Computed values

VASP (PBE) predicts that Cd in GaN has an Et − Ev of 0.4078 eV, a common logarithm of the hole capture coefficient Ch of -7.00 cm³/s, a DLTS peak position of 207 K and an emitted photon energy hν of 2.80 eV. r2SCAN+rVV10 predicts that the (100) surface of CaAu5 (F-43m) has a surface energy of 1.17 J/m². r²SCAN predicts that MgBe2N2 (P-3m1) has a formation energy of -1.21 eV atom⁻¹. r2SCAN+rVV10 gives PbHfF8 (#119) a density of 7.28 g/cm^3, a decomposition energy (negative if stable) of 23 meV atom⁻¹ and an E_coh per atom of 4.78 eV atom⁻¹. r2SCAN+rVV10 predicts that rock-salt VN (Fm-3m) has a net magnetic moment μ of 0.00 μB/atom. r²SCAN gives Ir3Zn (Pmmn) a formation energy of 0.00 eV atom⁻¹. r2SCAN+rVV10 predicts that MgI2 (P-3m1) has a formation energy of -0.91 eV atom⁻¹. In experiments on MgI2 (CdI2 type, P-3m1), the formation enthalpy is -367 kJ/mol. rev-vdW-DF2 predicts that TiTeS (P3m1) has a density of 4.90 g/cm^3, a decomposition energy (negative if stable) of 40 meV atom⁻¹ and a DOS at EF of 0.46 per eV per atom. HSE predicts that CsInZr2O6 (C2/m) has a calculated smallest direct gap of 5.65 eV. r²SCAN predicts that KCaBi2O6 (Pmc21) has a net magnetic moment μ of 0.00 μB/atom. r²SCAN predicts that the H interstitial (H_i) in Lu5Pd2Bi (#140) has a binding energy for single-H insertion of 1.06 eV, a partial atomic volume of a single added H atom of 1.5 Å³ and a M_tot(host cell + one H atom) − M_tot(host cell) of 0.00 μ_B. r²SCAN predicts that GdAlSi (#187) (face: (0 0 1)) has an area-weighted mean surface energy from the Wulff construction of 1.16 J/m², a flatness of the Wulff polyhedron of 1.08, an elongation of the Wulff polyhedron of 1, a Wadell sphericity of the Wulff polyhedron of 0.94, an energy of formation for a particle 5 nanometres in size of -0.459 eV atom⁻¹ and an area fraction of {0001} facets in the Wulff shape of 2 %. PBE bands corrected to HSE06 with PBE electron-phonon scattering, in energy-diffusion and device equations predicts that a 10-micrometer layer of the 2H polytype of AlGaN2 with 2.3 × 10¹⁶ dopant atoms/cm³ has a VBR of 1680 V and a critical electric field of 4.00 MV/cm. VASP (PBEsol with hybrid band edges) predicts that a crystal of GaAs grown at anion share 0.5 and a temperature of 600 °C, with magnesium doping of 10^17.6 per cm³ has a log10 of the hole concentration in cm⁻³ of 17.55 and a chemical-potential supersaturation of -0.105 eV. r²SCAN predicts that GaAlO3 (#33) has a high-frequency dielectric constant of 3.43, a wavenumber of the lowest optical phonon at the Γ point of 89 cm^-1 and a maximum phonon frequency ω_max at Γ (with NAC) of 855 cm^-1. HSE predicts that ScAlCS (P63mc) has a calculated VBM–CBM gap of 1.26 eV. a learned potential gives GaZrSe (#129) an energy above this phase of the lowest-lying other polymorph found by crystal structure prediction (both optimised with a machine-learned force field) of 15 meV atom⁻¹. Our DFT code (PBEsol) gives HfO2: polar orthorhombic HfO2 with 1 C, 1 Ti and 1 H added, and 1 Hf removed, in charge state +1, structure de325a a relative energy (starting structure = 0) of 0.50 eV. Our DFT code (PBEsol) gives Si: the Si(001) surface with 1 N and 3 O added, structure b836eb a relative energy (starting structure = 0) of -4.61 eV. HSE06+D3 gives zirconium nitride fluoride (ZrNF) (#129) a formation energy of -2.38 eV atom⁻¹. r²SCAN predicts that Na4Mg3Sb2O10 (#1) has a net magnetic moment μ of 0.00 μB/atom. GW (G₀W₀@r2SCAN) gives actinium oxide (Ac2O3) (#164) a calculated VBM–CBM gap of 5.24 eV. r²SCAN gives Mg2ZnO3 (#164) a modulus of rigidity of 104 GPa and a Young's modulus of elasticity of 261 GPa. r2SCAN+rVV10 gives LiBiS2 (#141) an atomic volume of 21.3 Å^3/atom.